Simulation summary

orthorhombic MgY3Ir2RhZn2(010) surface (space group Amm2, no. 38), 6.2 Å thick film by r2SCAN+SOC → work function Φ 3.16 eV